DFT results

Task: estimate the PBEsol+DMFT result for BaLaCoRuO6 (#82).
Answer: calculated energy band gap 1.31 eV

Task: estimate the HSE06 result for Nb4Co3Ni3Ga2 (#6).
Answer: calculated energy band gap 0.00 eV

Q: What does HSE06 give for Ru5Co2Ni5 (C2/m) (on the lattice of Fe5Co2Ni5)?
A: The calculated energy band gap is 0.00 eV.

Task: estimate the GW (G₀W₀@r2SCAN) result for rock-salt YN (+0.8% biaxial strain in the (110) plane).
Answer: calculated energy band gap 0.79 eV
As measured, unstrained YN (Fm-3m) has a band gap of 1.5 eV.

Q: What does B3LYP give for SrGaBO4 (#62)?
A: The calculated energy band gap is 5.74 eV.

Q: What does HSE06 give for Al2Ga2S5Se (C2) (+1.5% biaxial strain in the (001) plane, other dimensions held)?
A: The calculated energy band gap is 2.00 eV.

Task: estimate the PBEsol result for SrGaSiH (#156).
Answer: calculated energy band gap 0.29 eV

Task: estimate the HSE06 result for ordered Mg0.5Cd0.5S0.75Se0.25 (#25).
Answer: calculated energy band gap 2.92 eV

Q: What does HSE06+D3(BJ) give for C6H5BrN2 (#2) (remark: doubtful: the cell isn't fully relaxed)?
A: The calculated energy band gap is 3.01 eV.

Q: What does PBEsol give for YGe3 (I4/mmm) (on the lattice of YSi3)?
A: The calculated energy band gap is 0.00 eV.

Q: What does r2SCAN give for ordered Sn0.1Ge0.3Si0.6 (#44) (+2.25% shear strain between [001] and [010])?
A: The calculated energy band gap is 0.26 eV.

Task: estimate the HISS result for C7H13Cl2N (P212121).
Answer: calculated energy band gap 7.15 eV

Q: What does HSE12 give for BaMgAg2Al (#119)?
A: The calculated energy band gap is 0.00 eV.

Task: estimate the PBE0 result for Pb3CdTe4 (P-43m).
Answer: calculated energy band gap 1.31 eV

Q: What does LDA give for ordered Hf0.5Zr0.5TiCN (#12)?
A: The calculated energy band gap is 0.00 eV.

Task: estimate the LDA result for CoNi3Al4 (Pmmm) (+1% biaxial strain in the (100) plane).
Answer: calculated energy band gap 0.00 eV